Simulation summary

W–NH3 bond cleavage in gas-phase W(NH3) | PBE0-D3(BJ)//ωB97X-D3(BJ) (remark: not checked against measurements; a ground state's spin is unsure) | bond dissociation energy at 0 K 0.76 eV
gas-phase dissociation SiMe2(SiH3) → SiMe2 + SiH3 | ωB97M-V//ωB97X-D3(BJ) (remark: not checked against measurements) | bond dissociation energy at 0 K 2.15 eV
the gas-phase dissociation PdCp → Pd + Cp | r2SCAN-D4//ωB97X-D3(BJ) (remark: not checked against measurements; a structure keeps a stray imaginary mode) | bond dissociation energy at 0 K 2.12 eV
loss of OAc from Al(OAc)3 to give Al(OAc)2 in the gas phase | PBE0-D3(BJ)//ωB97X-D3(BJ) (remark: not checked against measurements) | bond dissociation energy at 0 K 5.69 eV